First-principles data

Rb2Ag2ZrSe4 (C222) (at 1 GPa) was studied in HSE, where its strong-absorption onset (α = 10 μm⁻¹) equals 3.503 eV, its reflectance at 589 nm equals 16.52 %, its index of refraction n for 589 nm light equals 2.369, its absorption index k at 589 nm equals 0.000, its index of refraction n for 193 nm light equals 1.873 and its absorption index k at 193 nm equals 1.162.

MgIn2Se4 (I422, No. 97) (at 4 GPa) was studied in r²SCAN, where its strong-absorption onset (α = 10 μm⁻¹) equals 2.523 eV, its reflectance at 589 nm equals 28.91 %, its absorption index k at 589 nm equals 0.173, its index of refraction n for 193 nm light equals 1.994 and its absorption index k at 193 nm equals 2.163.

Within HSE06+D3, BiSeBr (P3m1, No. 156) is found to have a strong-absorption onset (α = 10 μm⁻¹) of 2.984 eV, a reflectance at 589 nm of 26.52 %, an index of refraction n for 589 nm light of 3.123, an absorption index k at 589 nm of 0.055, an index of refraction n for 193 nm light of 1.041 and an absorption index k at 193 nm of 2.463.

Within HSE, Cd3ZnSTe3 (R3m, No. 160) is found to have a strong-absorption onset (α = 10 μm⁻¹) of 2.950 eV, a reflectance at 589 nm of 22.62 %, an index of refraction n for 589 nm light of 2.804, an absorption index k at 589 nm of 0.155, an index of refraction n for 193 nm light of 1.822 and an absorption index k at 193 nm of 1.947.

ZrS2O6 (P-3m1, No. 164) was studied in HSE06+D3(BJ), where its strong-absorption onset (α = 10 μm⁻¹) equals 5.843 eV, its reflectance at 589 nm equals 8.578 %, its index of refraction n for 589 nm light equals 1.828, its absorption index k at 589 nm equals 0.000, its index of refraction n for 193 nm light equals 2.404 and its absorption index k at 193 nm equals 0.793.

Within LDA, NaYSSe (R3m, No. 160) (+1.5% shear strain between [0001] and [1-100]) is found to have a strong-absorption onset (α = 10 μm⁻¹) of 2.770 eV, a reflectance at 589 nm of 24.02 %, an index of refraction n for 589 nm light of 2.922, an absorption index k at 589 nm of 0.000, an index of refraction n for 193 nm light of 2.046 and an absorption index k at 193 nm of 2.073.

CsSrBi (P4/nmm, No. 129) (at 3 GPa) was studied in r²SCAN, where its strong-absorption onset (α = 10 μm⁻¹) equals 2.234 eV, its reflectance at 589 nm equals 30.01 %, its index of refraction n for 589 nm light equals 3.392, its absorption index k at 589 nm equals 0.306, its index of refraction n for 193 nm light equals 1.149 and its absorption index k at 193 nm equals 1.225.

AgAlSe2 (P-4m2, No. 115) (+3% biaxial strain in the (001) plane, other dimensions held) was studied in r²SCAN, where its strong-absorption onset (α = 10 μm⁻¹) equals 3.015 eV, its reflectance at 589 nm equals 21.25 %, its index of refraction n for 589 nm light equals 2.695, its absorption index k at 589 nm equals 0.189, its index of refraction n for 193 nm light equals 2.214 and its absorption index k at 193 nm equals 1.757. As measured, unstrained AgAlSe2 (chalcopyrite, I-42d) has a refractive index of 2.47.

Within GGA-PBEsol, YGeTaO6 (P312, No. 149) (-3% biaxial strain in the (0001) plane, other dimensions held) is found to have a strong-absorption onset (α = 10 μm⁻¹) of 4.478 eV, a reflectance at 589 nm of 14.61 %, an index of refraction n for 589 nm light of 2.238, an absorption index k at 589 nm of 0.000, an index of refraction n for 193 nm light of 2.061 and an absorption index k at 193 nm of 0.870.

Within r²SCAN, cubic double perovskite Sr2AlTaO6 (+1.5% biaxial strain in the (110) plane) is found to have a strong-absorption onset (α = 10 μm⁻¹) of 4.816 eV, a reflectance at 589 nm of 12.65 %, an index of refraction n for 589 nm light of 2.104, an absorption index k at 589 nm of 0.000 and an index of refraction n for 193 nm light of 1.670.

Within r²SCAN, SrCaS4 (P4/nbm) is found to have a strong-absorption onset (α = 10 μm⁻¹) of 3.268 eV, a reflectance at 589 nm of 18.63 %, an index of refraction n for 589 nm light of 2.519, an absorption index k at 589 nm of 0.000, an index of refraction n for 193 nm light of 2.049 and an absorption index k at 193 nm of 1.448.

Within HSE, Rb2SnH5F (I4mm, No. 107) (+1.5% uniaxial strain along [100]) is found to have a strong-absorption onset (α = 10 μm⁻¹) of 5.567 eV, a reflectance at 589 nm of 6.109 %, an index of refraction n for 589 nm light of 1.657, an absorption index k at 589 nm of 0.000, an index of refraction n for 193 nm light of 2.117 and an absorption index k at 193 nm of 0.427.

Within HSE, Ca3MgO12 (C2) is found to have a strong-absorption onset (α = 10 μm⁻¹) of 5.533 eV, a reflectance at 589 nm of 7.089 %, an index of refraction n for 589 nm light of 1.726, an absorption index k at 589 nm of 0.000, an index of refraction n for 193 nm light of 1.864 and an absorption index k at 193 nm of 0.085.

Sr3In2O6 (I4/mmm, No. 139) was studied in r²SCAN+rVV10, where its strong-absorption onset (α = 10 μm⁻¹) equals 4.150 eV, its reflectance at 589 nm equals 13.18 %, its index of refraction n for 589 nm light equals 2.140, its absorption index k at 589 nm equals 0.003, its index of refraction n for 193 nm light equals 2.195 and its absorption index k at 193 nm equals 0.646.

Within DD-r²SCANH, Pb3Be3S2Se4 (Cm, No. 8) is found to have a strong-absorption onset (α = 10 μm⁻¹) of 2.668 eV, a reflectance at 589 nm of 25.04 %, an index of refraction n for 589 nm light of 3.003, an absorption index k at 589 nm of 0.003, an index of refraction n for 193 nm light of 2.120 and an absorption index k at 193 nm of 2.021.

AgS2TaO7 (Cmcm, No. 63) was studied in rev-vdW-DF2, where its strong-absorption onset (α = 10 μm⁻¹) equals 3.791 eV, its reflectance at 589 nm equals 14.72 %, its index of refraction n for 589 nm light equals 2.245, its absorption index k at 589 nm equals 0.001, its index of refraction n for 193 nm light equals 1.700 and its absorption index k at 193 nm equals 1.179.

TlGaCl6 (C2, No. 5) was studied in LDA, where its strong-absorption onset (α = 10 μm⁻¹) equals 2.888 eV, its reflectance at 589 nm equals 16.15 %, its index of refraction n for 589 nm light equals 2.344, its absorption index k at 589 nm equals 0.000, its index of refraction n for 193 nm light equals 2.469 and its absorption index k at 193 nm equals 0.587.

Within GGA-PBEsol, In2CS (I-42d, No. 122) (+1.5% uniaxial strain along [110]) is found to have a strong-absorption onset (α = 10 μm⁻¹) of 2.236 eV, a reflectance at 589 nm of 29.64 %, an index of refraction n for 589 nm light of 3.337, an absorption index k at 589 nm of 0.404, an index of refraction n for 193 nm light of 1.730 and an absorption index k at 193 nm of 1.935.

Within LDA, TlZnI3 (C2/m, No. 12) is found to have a strong-absorption onset (α = 10 μm⁻¹) of 2.908 eV, a reflectance at 589 nm of 22.91 %, an index of refraction n for 589 nm light of 2.836, an absorption index k at 589 nm of 0.000, an index of refraction n for 193 nm light of 1.711 and an absorption index k at 193 nm of 1.643.

LaScAl2O6 (P-3m1, No. 164) was studied in QSGW, where its strong-absorption onset (α = 10 μm⁻¹) equals 7.118 eV, its reflectance at 589 nm equals 8.452 %, its index of refraction n for 589 nm light equals 1.820, its absorption index k at 589 nm equals 0.000, its index of refraction n for 193 nm light equals 2.104 and its absorption index k at 193 nm equals 0.000.

fergusonite LuNbO4 (C2/c) (+4.5% biaxial strain in the (001) plane) was studied in GGA-PBEsol, where its strong-absorption onset (α = 10 μm⁻¹) equals 4.277 eV, its reflectance at 589 nm equals 16.28 %, its index of refraction n for 589 nm light equals 2.353, its absorption index k at 589 nm equals 0.000 and its index of refraction n for 193 nm light equals 2.627.

Na2CdBr4 (Cmmm, No. 65) (-2.25% uniaxial strain along [001], other dimensions held) was studied in HSE, where its strong-absorption onset (α = 10 μm⁻¹) equals 5.378 eV, its reflectance at 589 nm equals 7.842 %, its index of refraction n for 589 nm light equals 1.778, its absorption index k at 589 nm equals 0.000, its index of refraction n for 193 nm light equals 2.192 and its absorption index k at 193 nm equals 0.522.

Rb2TeO2F4 (I4/m, No. 87) (-2.25% uniaxial strain along [100]) was studied in DD-r²SCANH, where its strong-absorption onset (α = 10 μm⁻¹) equals 9.606 eV, its reflectance at 589 nm equals 2.854 %, its index of refraction n for 589 nm light equals 1.407, its absorption index k at 589 nm equals 0.000, its index of refraction n for 193 nm light equals 1.463 and its absorption index k at 193 nm equals 0.000.

Within GW (G₀W₀@HSE06), Al2SeSCl2 (Pm) (-1.2% uniaxial strain along [010]) is found to have a strong-absorption onset (α = 10 μm⁻¹) of 6.638 eV, a reflectance at 589 nm of 9.707 %, an index of refraction n for 589 nm light of 1.905, an absorption index k at 589 nm of 0.000, an index of refraction n for 193 nm light of 2.513 and an absorption index k at 193 nm of 0.059.

orthorhombic BaSiO3 (+2.4% biaxial strain in the (001) plane) was studied in r²SCAN-L, where its strong-absorption onset (α = 10 μm⁻¹) equals 6.009 eV, its reflectance at 589 nm equals 7.455 %, its index of refraction n for 589 nm light equals 1.751, its absorption index k at 589 nm equals 0.000, its index of refraction n for 193 nm light equals 2.265 and its absorption index k at 193 nm equals 0.335. Experimentally, unstrained BaSiO3 (P212121) has a refractive index of 1.67.

Within HSE, hexagonal WSi2 (P6222) (+2% uniaxial strain along [0001], other dimensions held) is found to have a strong-absorption onset (α = 10 μm⁻¹) of 1.472 eV, a reflectance at 589 nm of 51.69 %, an index of refraction n for 589 nm light of 5.814, an absorption index k at 589 nm of 1.305, an index of refraction n for 193 nm light of 2.619 and an absorption index k at 193 nm of 3.629. As measured, unstrained WSi2 (C11b, I4/mmm) has a refractive index of 3.369 (single crystal, at 400 nm, along c, reflectivity and ellipsometry).

Within OFR2, SnTe (Pnma) is found to have a strong-absorption onset (α = 10 μm⁻¹) of 1.180 eV, a reflectance at 589 nm of 55.61 %, an index of refraction n for 589 nm light of 4.786, an absorption index k at 589 nm of 3.106, an index of refraction n for 193 nm light of 0.924 and an absorption index k at 193 nm of 1.850. Measurements on SnTe (Fm-3m) find a refractive index of 6.5.

Within r²SCAN+rVV10, SeO2 (P42/mbc) (-3.6% uniaxial strain along [100]) is found to have a strong-absorption onset (α = 10 μm⁻¹) of 4.362 eV, a reflectance at 589 nm of 13.52 %, an index of refraction n for 589 nm light of 2.163, an absorption index k at 589 nm of 0.000, an index of refraction n for 193 nm light of 1.982 and an absorption index k at 193 nm of 1.256. In the lab, unstrained SeO2 (P42/mbc) shows a refractive index of 1.76 (at 589 nm).

In2AlPAs2 (Pm) (on the lattice of In2GaPAs2) was studied in GGA-PBEsol, where its strong-absorption onset (α = 10 μm⁻¹) equals 1.908 eV, its reflectance at 589 nm equals 40.53 %, its index of refraction n for 589 nm light equals 4.312, its absorption index k at 589 nm equals 0.887, its index of refraction n for 193 nm light equals 1.017 and its absorption index k at 193 nm equals 2.434.

Tl4CdHgSe4 (P2/m) was studied in GGA-PBEsol, where its strong-absorption onset (α = 10 μm⁻¹) equals 1.345 eV, its reflectance at 589 nm equals 43.75 %, its index of refraction n for 589 nm light equals 4.165, its index of refraction n for 193 nm light equals 0.983 and its absorption index k at 193 nm equals 1.775.

Within mTASK, InGaAl4Bi4P2 (Cm, No. 8) is found to have a strong-absorption onset (α = 10 μm⁻¹) of 2.303 eV, a reflectance at 589 nm of 31.34 %, an index of refraction n for 589 nm light of 3.512, an absorption index k at 589 nm of 0.322, an index of refraction n for 193 nm light of 1.438 and an absorption index k at 193 nm of 2.569.

Ti3Pt3GeSi2 (Imm2, No. 44) was studied in HSE, where its strong-absorption onset (α = 10 μm⁻¹) equals 2.642 eV, its reflectance at 589 nm equals 41.87 %, its index of refraction n for 589 nm light equals 4.666, its absorption index k at 589 nm equals 0.003, its index of refraction n for 193 nm light equals 2.048 and its absorption index k at 193 nm equals 2.979.